First-principles data

According to r²SCAN+D4, the neutral Te vacancy (V_Te) (site 4 of 4) in a sheet of Ga6Te4SeS (relative to the pure elements, supercell of 60 atoms) (remark: doubtful: it includes the strain energy of another functional's geometry) has a formation energy of 2.4 eV.
According to MACE-MPA-0 (machine-learned potential), the neutral Sn vacancy (V_Sn) in Ti5Ga2Sn in Fmmm, No. 69 (relative to the pure elements, supercell of 32 atoms) has a formation energy of 3.8 eV.
According to HSEsol, the (010) NiV2O6 surface in Amm2, No. 38 (t_film = 5.3 Å) has an electron affinity of 5.2 eV.
At the GGA-PBEsol level, CaNbB4 in P6/mmm, No. 191 (remark: without LO-TO splitting) shows a highest zone-center phonon of 796 cm⁻¹.
At the vdW-DF2 level, Nb9Te16Se2 in Cm, No. 8 (middle pair) shows a density of states within about 0.4 eV of the Fermi level of 0.500 states/eV per atom.
At the PET-MAD-S 1.6 (machine-learned potential) level, Nb3Ru4Al in P4/mmm, No. 123 shows a lowest optical phonon at the zone centre (negative if imaginary) of 67.56 cm⁻¹.
At the r²SCAN+SOC level, the (100) surface of Y2Pt2Bi in P4/mbm (11.8 Å film) (remark: doubtful: it includes the strain energy of another functional's geometry) shows a surface energy of 1.2 J/m².
At the HISS+SOC level, Sc2Pt2Ga in Immm, No. 71 shows a theoretical band gap of 0.0 eV.
At the vdW-DF2 level, the neutral Zn vacancy (V_Zn) (next to 4 Se) in Cd3Zn2Se4Te in R3m, No. 160 (relative to the pure elements, supercell of 40 atoms) (remark: doubtful: it includes the strain energy of another functional's geometry) shows a formation energy of 2.4 eV.
At the r²SCAN level, Sn substituting for Mo in beta-MoB2 in R-3m (1 in 8) shows a substitution energy of 5.4 eV.
According to r²SCAN+SOC, As substituting for Bi in Ca5Bi3 in P63/mcm (1 in 12) (remark: doubtful: it includes the strain energy of another functional's geometry) has a substitution energy of -0.6 eV.
At the GGA-PBEsol level, SrCaW2O8 in P2 shows a static dielectric constant of 15.
At the LDA level, L10 CoNi in P4/mmm, No. 123 (remark: doubtful: it includes the strain energy of another functional's geometry) shows a formation energy of 0.0 eV per atom.
According to GGA-PBEsol, the (100) surface of NbNiGe in Pnma (9.4 Å film) has a surface energy of 2.8 J/m².
At the r²SCAN level, Al substituting for Fe in Heusler FeCo2Ge in Fm-3m (1 in 8) shows a density of states within about 0.4 eV of the Fermi level of 0.214 states/eV per atom, a net spin moment of the cell of 43 μB and a largest spin moment on one atom of 3.083 μB.
According to r²SCAN, the (100) FeB surface in Cmcm, No. 63 (t_film = 5.7 Å) (remark: doubtful) has a work function of 4.6 eV. Measurements on FeB (Pnma) find a work function of 3.6 eV.